{"formula": "ClF2LiPb", "sg": "Cmcm", "xc": "HSE06", "calculated band gap [eV]": 5.4}
{"formula": "CsF6NiPd", "sg": "C2", "xc": "r2SCAN+U", "calculated band gap [eV]": 1.1}